Computed values

| compound | symmetry | observed | functional | computed least direct gap [eV] |
|---|---|---|---|---|
| orthorhombic YMnO$_{3}$ | #62 | YMnO3 (hexagonal, P63cm): optical gap 1.28 eV (single crystal, 298 K, absorption edge) | r²SCAN | 1.15 |
| CoF3 | Fd-3m | - | r2SCAN+rVV10 | 0.72 |